First-principles data

ordered NiGa0.75Al0.25 (No. 123)
functional: r²SCAN
nearest-neighbour Ni–Al distance: 2.48 Å
nearest-neighbour Ni–Ga distance: 2.49 Å

Na5CeS4 (Immm)
functional: r2SCAN+rVV10
nearest-neighbour Na–S distance: 2.69 Å
nearest-neighbour Ce–S distance: 2.87 Å

Ca3MnGa3Ge2 (No. 189)
functional: r²SCAN
nearest-neighbour Ga–Ge distance: 2.74 Å
nearest-neighbour Mn–Ga distance: 2.75 Å
nearest-neighbour Ca–Ge distance: 3.02 Å

NaPbAuS2 (No. 13)
functional: r2SCAN+rVV10
nearest-neighbour Au–S distance: 2.30 Å
nearest-neighbour Pb–S distance: 2.82 Å
nearest-neighbour Na–S distance: 2.88 Å

Mo2Co3Si (No. 194)
functional: r²SCAN
distance between nearest cobalt atoms: 2.30 Å
nearest-neighbour Co–Si distance: 2.32 Å
nearest-neighbour Mo–Co distance: 2.68 Å

Sc13Os3Br16 (No. 58)
functional: r2SCAN+rVV10
nearest-neighbour Sc–Os distance: 2.63 Å
nearest-neighbour Sc–Br distance: 2.67 Å

Mg3PoSe2 (No. 9)
functional: r2SCAN+rVV10
nearest-neighbour Mg–Se distance: 2.57 Å
nearest-neighbour Mg–Po distance: 2.82 Å

MgNbRh2 (Fm-3m)
functional: r²SCAN
nearest-neighbour Mg–Rh distance: 2.71 Å
nearest-neighbour Nb–Rh distance: 2.71 Å

Mn2GaSe4 (No. 227)
functional: r²SCAN
nearest-neighbour Ga–Se distance: 2.44 Å
nearest-neighbour Mn–Se distance: 2.63 Å

TaNb2Au2 (I4/mmm)
functional: r²SCAN
nearest-neighbour Nb–Au distance: 2.84 Å
nearest-neighbour Ta–Nb distance: 2.85 Å

Ba6(Te2O6)(TeO3)2Cl4 (No. 12)
functional: r²SCAN
nearest-neighbour Te–O distance: 1.86 Å
nearest-neighbour Ba–O distance: 2.63 Å
nearest-neighbour Ba–Cl distance: 3.23 Å

Ag5BiCl12 (No. 2)
functional: r2SCAN+rVV10
nearest-neighbour Ag–Cl distance: 2.46 Å
nearest-neighbour Bi–Cl distance: 2.70 Å

V4GePN2 (No. 187)
functional: r²SCAN
nearest-neighbour V–N distance: 2.00 Å
nearest-neighbour V–P distance: 2.41 Å
nearest-neighbour V–Ge distance: 2.67 Å

Sn4AsTeSe2 (P2/m)
functional: r2SCAN+rVV10
nearest-neighbour Sn–As distance: 2.93 Å
nearest-neighbour Sn–Se distance: 2.93 Å
nearest-neighbour Sn–Te distance: 3.06 Å

AcRh2Si (Cmcm)
functional: r²SCAN
nearest-neighbour Rh–Si distance: 2.41 Å
nearest-neighbour Ac–Rh distance: 3.07 Å

La2Ni4GeP3 (No. 99)
functional: r²SCAN
nearest-neighbour Ni–P distance: 2.26 Å
nearest-neighbour Ni–Ge distance: 2.37 Å
nearest-neighbour La–Ni distance: 3.12 Å
nearest-neighbour La–P distance: 3.12 Å

SrMgIn (C2/m)
functional: r²SCAN
nearest-neighbour Mg–In distance: 2.95 Å
nearest-neighbour Sr–In distance: 3.52 Å

Cs4HTeCl (I4mm)
functional: r2SCAN+rVV10
nearest-neighbour Cs–H distance: 2.84 Å
nearest-neighbour Cs–Cl distance: 3.61 Å
nearest-neighbour Cs–Te distance: 3.65 Å

NaEuIrH6 (No. 216)
functional: r²SCAN
nearest-neighbour Ir–H distance: 1.67 Å
nearest-neighbour Eu–H distance: 2.61 Å
nearest-neighbour Na–H distance: 2.61 Å

BaAgIn3 (No. 107)
functional: r²SCAN
nearest-neighbour Ag–In distance: 2.77 Å
nearest-neighbour Ba–In distance: 3.65 Å

Sr2CaPt4Zn3 (No. 115)
functional: r²SCAN
nearest-neighbour Pt–Zn distance: 2.53 Å
nearest-neighbour Ca–Pt distance: 2.77 Å
nearest-neighbour Sr–Zn distance: 3.28 Å

CaPb2Br6 (No. 166)
functional: r2SCAN+rVV10
nearest-neighbour Ca–Br distance: 2.92 Å
nearest-neighbour Pb–Br distance: 3.03 Å

BaV(PO4)2 (No. 2)
functional: r2SCAN+U
nearest-neighbour P–O distance: 1.51 Å
nearest-neighbour V–O distance: 1.85 Å
nearest-neighbour Ba–O distance: 2.87 Å

Ag2Zn7Al2 (No. 12)
functional: r²SCAN
distance between nearest zinc atoms: 2.55 Å
nearest-neighbour Ag–Zn distance: 2.57 Å
nearest-neighbour Zn–Al distance: 2.62 Å

In12Sn2Bi7 (P-6)
functional: r2SCAN+rVV10
distance between nearest indium atoms: 3.02 Å
nearest-neighbour In–Bi distance: 3.14 Å
nearest-neighbour Sn–Bi distance: 3.26 Å
distance between nearest tin atoms: 3.29 Å

Pd8Bi4Se (Pmm2)
functional: r²SCAN
nearest-neighbour Pd–Se distance: 2.51 Å
nearest-neighbour Pd–Bi distance: 2.80 Å
distance between nearest palladium atoms: 2.86 Å

Tutton salt Tl2Cu(SeO4)2·6H2O
functional: r2SCAN+U
nearest-neighbour H–O distance: 0.98 Å
nearest-neighbour Se–O distance: 1.64 Å
nearest-neighbour Cu–O distance: 1.95 Å
nearest-neighbour Tl–O distance: 2.85 Å

ordered TlI0.8Br0.2 (No. 71)
functional: r2SCAN+rVV10
nearest-neighbour Tl–Br distance: 3.30 Å
nearest-neighbour Tl–I distance: 3.45 Å

MoZnSn4 (No. 140)
functional: r²SCAN
nearest-neighbour Mo–Zn distance: 2.68 Å
nearest-neighbour Mo–Sn distance: 2.90 Å

SmY3V4O16 (C222)
functional: r²SCAN
nearest-neighbour V–O distance: 1.70 Å
nearest-neighbour Y–O distance: 2.29 Å
nearest-neighbour Sm–O distance: 2.36 Å

NdY2In3Se6 (No. 12)
functional: r2SCAN+rVV10
nearest-neighbour Y–Se distance: 2.87 Å
nearest-neighbour Nd–Se distance: 2.94 Å
nearest-neighbour In–Se distance: 3.22 Å

AgBiSnSe4 (Imma)
functional: r2SCAN+rVV10
nearest-neighbour Ag–Se distance: 2.62 Å
nearest-neighbour Sn–Se distance: 2.68 Å
nearest-neighbour Bi–Se distance: 2.91 Å